Calculated properties

Cs2GaCl5 (space group I4mm) (in the Cs2InCl5 lattice) was studied in HLE16, where its theoretical smallest direct gap equals 4.307 eV.
In the lab, unstrained Nb2O5 (orthorhombic, Pbam) shows a band gap of 3.5 eV. Within DD-r²SCANH, Nb2O5 (space group C2/m) (+1.6% uniaxial strain along [100]) is found to have a theoretical smallest direct gap of 5.261 eV.
ScAg2GaS4 (space group I-4) was studied in HSE12s, where its theoretical smallest direct gap equals 3.244 eV, its hole mass (harmonic mean over directions) equals 2.217 m_e, its shear modulus (Hill average) equals 15.79 GPa, its Young's modulus (Hill average) equals 43.54 GPa, its elastic constant C11 equals 72.15 GPa and its elastic constant C12 equals 51.66 GPa.
BaMg2H6 (space group P4/mmm) was studied in r²SCAN, where its theoretical smallest direct gap equals 3.388 eV.
Within HSE, Y2SSe2 (space group Immm) (under biaxial strain of +3% in the (100) plane) is found to have a theoretical smallest direct gap of 2.417 eV.
potassium bifluoride (space group R-3m) was studied in r²SCAN+rVV10+SOC, where its theoretical smallest direct gap equals 7.400 eV.
CsNaGe2H6 (space group Pm) was studied in SCAN0, where its theoretical smallest direct gap equals 3.869 eV.
In experiments on InSe (rhombohedral, R3m) at ambient pressure, the smallest direct gap is 1.35 eV. Within r²SCAN+rVV10, gamma-InSe (space group R3m) (at 6 GPa) is found to have a theoretical smallest direct gap of 1.081 eV.
3R-MoSSe (space group R3m) (at a pressure of 6 GPa) was studied in TASK, where its theoretical smallest direct gap equals 1.867 eV.
Within HSE, In5P4Sb (space group Cm) (+1% uniaxial strain along [100]) is found to have a theoretical smallest direct gap of 0.676 eV, an energy relative to the unstrained cell of 0.852 meV/atom and a uniaxial stress, positive in tension of 1.000 GPa.
InSiTe2S (space group C2) was studied in HSE06+D3(BJ), where its theoretical smallest direct gap equals 1.498 eV.
Experimentally, unstrained CdSe (zincblende, F-43m) has a band gap of 1.7 eV (300 K). sphalerite-type cadmium selenide (under biaxial strain of +3% in the (111) plane) was studied in r²SCAN, where its theoretical smallest direct gap equals 0.810 eV.